First-principles data

crystal; space group; case; theory; remark; result
Hf-Ti-Ga compound HfTi3Ga2; Pmc2_1, orthorhombic; (110) face, thickness t = 9.5 Å; GGA-PBEsol; -; surface energy γ 2.1 J/m2
FeCo6Pd; P3m1; -; GGA-PBEsol; -; net magnetization 1.6 μB per atom
rhodium aluminum sulfide RhAl3S6; R-3, rhombohedral; (11-20) face, thickness t = 12.0 Å; r2SCAN+D3(BJ)-ATM; -; VBM depth below vacuum 6.6 eV
Ti-Co compound Ti5Co3; P6_3/mcm, hexagonal; neutral Ti interstitial (Ti_{i}), supercell of 32 atoms, under cobalt-rich conditions; HSE; doubtful: it includes the strain energy of another functional's geometry; formation energy E_f 0.8 eV
Lu-Ag-Sn compound LuAgSn; P6_3mc, hexagonal; (10-10) face, thickness t = 8.0 Å; r²SCAN; -; density of states within about 0.2 eV of the Fermi energy 0.500 states/eV per atom
Ba2AgO4; I4/mmm; (001) surface, 6.4 Å film; r2SCAN+rVV10; doubtful: it includes the strain energy of another functional's geometry; surface energy γ 0.7 J/m2
chalcopyrite ZnGeAs2; I-42d; Pb substituting for Ge, 1 in 10; HSE; -; "a-axis length 5.724 Å; lattice parameter c 11.31 Å; average nearest-neighbor distance at the 4-coordinate dopant site 2.663 Å; change in average atomic volume 1.658 %"
CuCdSi2P4; I-4, tetragonal; -; HSE; -; density of states within about 0.4 eV of the Fermi energy 0.377 states/eV per atom